Simulation summary

the reaction C6H6* → cyclo[CCHCHCHCHCH]* + H* on Ru/Si-terminated CsCl-type RuSi(110) was studied in rev-vdW-DF2 (remark: not checked against measurements), where its ΔE<sub>rxn</sub> (species adsorbed separately) equals 0.36 eV.
Within PBEsol on r²SCAN geometries, gold substituting for carbon (AuC) in TiC in Fm-3m, no. 225 (remark: not checked against measurements) is found to have a defect formation energy of dissolved Au, carbon chemical potential from diamond, Au from its bulk of 4.86 eV.
Within rev-vdW-DF2, an adsorbate layer of CH<sub>3</sub>O on NbSi<sub>2</sub>(10-12) with Si termination (surface cell area 1.53 nm²) (remark: not checked against measurements) is found to have an adlayer formation energy per adsorbate at 0.7 nm⁻², from CH<sub>4</sub>(g), H<sub>2</sub>O(g) and H<sub>2</sub>(g) of -0.29 eV, an adlayer formation energy per adsorbate at 2.6 nm⁻², from CH<sub>4</sub>(g), H<sub>2</sub>O(g) and H<sub>2</sub>(g) of -0.19 eV and an adlayer formation energy per adsorbate at 3.9 nm⁻², from CH<sub>4</sub>(g), H<sub>2</sub>O(g) and H<sub>2</sub>(g) of -0.12 eV.
the gas-phase EI fragmentation La(CF<sub>3</sub>)<sub>2</sub> + e⁻ → [La(CF<sub>3</sub>)]⁺ (rearrangement ion) + CF<sub>3</sub> + 2e⁻ was studied in r²SCAN-D4//ωB97X-D3(BJ) (remark: not checked against measurements; the neutral has a lower form), where its thermodynamic threshold energy at 0 K equals 6.87 eV.
Within B2GP-PLYP-D3(BJ)//ωB97X-D3(BJ), the gas-phase dissociative ionization e⁻ + VO2F → VOF⁺ + O + 2 e⁻ (remark: not checked against measurements) is found to have a thermodynamic threshold energy at 0 K of 14.77 eV.
Within scalar-relativistic Hartree-Fock, a two-atom system of uncharged Li and I in free space (pair energy minus the sum of the isolated-atom energies, lowest state found) (remark: not checked against measurements) is found to have an interaction energy at a separation of 0.35 Å of 934.2 eV, an interaction energy at a separation of 0.4 Å of 676.4 eV, an interaction energy at a separation of 0.45 Å of 507.4 eV, an interaction energy at a separation of 0.5 Å of 388.9 eV, an interaction energy at a separation of 0.6 Å of 234.2 eV and an interaction energy at a separation of 0.7 Å of 143.7 eV.
BF<sub>3</sub> adsorbed at the bare (111) facet of Cu<sub>2</sub>O (non-dissociative adsorption, θ = 0.81 nm⁻²) was studied in r²SCAN+rVV10, where its adsorbate net charge from Bader analysis equals -0.03 e and its ΔE<sub>vac</sub> on adsorption equals 0.73 eV.
An interstitial oxygen atom (O<sub>i</sub>) in zinc blende BP in F-43m, no. 216 (Δμ<sub>i</sub> = 0 for all elements, relative to the elemental phases) was studied in rev-vdW-DF2 with HSE06 band edges (remark: a lower state may be missing; not checked against measurements), where its formation energy (E<sub>F</sub> = E<sub>g</sub>/2) equals -0.11 eV and its lowest-formation-energy charge state at midgap equals 0.00 e.